When Cu9In2Ge in I4/mmm (I4/mmm order with 67% unlike pairs) is calculated with r2SCAN, the formation energy is 0.04 eV/atom.
When KHgTe in C2/m is calculated with PBEsol, the formation energy is -0.60 eV/atom.
We ran r2SCAN on SnPb2Si13 in P-42m and found that its formation energy is 0.19 eV/atom.
When SrRhBr6 in R-3m is calculated with SevenNet-0 (machine-learned potential), the formation energy is -1.11 eV/atom.
We ran PBEsol on SrGd2NiO5 in Immm and found that its formation energy is -2.74 eV/atom.
When TiPdNiGa in F-43m is calculated with LDA, the formation energy is -0.61 eV/atom.
When VAu3 in Pm-3m is calculated with RPA@PBEsol (remark: doubtful: it includes the strain energy of another functional's geometry), the formation energy is 0.07 eV/atom.
We ran PBEsol on Lu3CuO6 in P-1 and found that its formation energy is -2.86 eV/atom.
We ran PET-OMat-S (machine-learned potential) on CuCo2Sn2 in Pmma and found that its formation energy is -0.07 eV/atom.
We ran LDA on AlBSb2 in R3m and found that its formation energy is 0.29 eV/atom.
When Rh5Ag in Cmmm is calculated with AM05 (remark: doubtful: it includes the strain energy of another functional's geometry), the formation energy is 0.20 eV/atom.
When CrGa in P21 is calculated with PBEsol (remark: doubtful: it relaxed to a cell whose proportions differ from the given one's by over 8%), the formation energy is 0.04 eV/atom.
We ran r2SCAN on Ga4GeSb2Se in I-42m and found that its formation energy is -0.27 eV/atom.
When In2BiO5 in C2/c is calculated with r2SCAN, the formation energy is -1.50 eV/atom.
We ran MACE-MPA-0 (machine-learned potential) on Ti2CrAg in P4/mmm (remark: doubtful: it relaxed to a cell whose proportions differ from the given one's by over 8%) and found that its formation energy is -0.02 eV/atom.
When SnWSSe3 in Pm is calculated with HSE06 (remark: doubtful: it includes the strain energy of another functional's geometry), the formation energy is -0.30 eV/atom.
We ran PBEsol on BeCu2SiTe4 in I-42m and found that its formation energy is -0.11 eV/atom.
We ran mBEEF on Ga6SbN2As5 in Cm (remark: doubtful: it includes the strain energy of another functional's geometry) and found that its formation energy is -0.10 eV/atom.
We ran mBEEF on Hf8Si in I4/mmm and found that its formation energy is -0.10 eV/atom.
When HfIr2NiGe2 in P-4m2 is calculated with MACE-MPA-0 (machine-learned potential), the formation energy is -0.33 eV/atom.
We ran MACE-MPA-0 (machine-learned potential) on BaAl2TiO6 in R-3 (R-3 ordering, 33% unlike pairs) and found that its formation energy is -3.08 eV/atom.
We ran LDA on Ni2Ru3 in Immm (remark: doubtful: it includes the strain energy of another functional's geometry) and found that its formation energy is 0.15 eV/atom.
When Sc5AsSe4 in Immm is calculated with PBEsol, the formation energy is -1.65 eV/atom.
We ran BEEF-vdW on Cd3Mg2Se4Te in R3m and found that its formation energy is -0.82 eV/atom.
We ran vdW-DF-C09 on HfZr3P4 in P-3m1 (P-3m1 ordering, 20% unlike pairs) (remark: doubtful: it includes the strain energy of another functional's geometry) and found that its formation energy is -1.47 eV/atom.
We ran r2SCAN on Heusler ZrCo2Sn and found that its formation energy is -0.43 eV/atom.
When Cd4HgS4Te in Cm is calculated with MACE-MPA-0 (machine-learned potential), the formation energy is -0.51 eV/atom.
We ran MACE-MPA-0+D3(BJ) (machine-learned potential) on KIrS2 in P-3m1 and found that its formation energy is -0.81 eV/atom.
We ran HSE06 on Mg7MnO8 in P4/mmm (remark: doubtful: it includes the strain energy of another functional's geometry) and found that its formation energy is -2.72 eV/atom.
When Al5N2P2Bi in I-4m2 is calculated with HSE06 (remark: doubtful: it includes the strain energy of another functional's geometry), the formation energy is -0.52 eV/atom.
We ran rVV10 on Ir2ZnAl in Pm-3m (remark: doubtful: it includes the strain energy of another functional's geometry) and found that its formation energy is -0.56 eV/atom.
We ran RPA@r²SCAN on CaLi2Ga in Fm-3m and found that its formation energy is -0.20 eV/atom.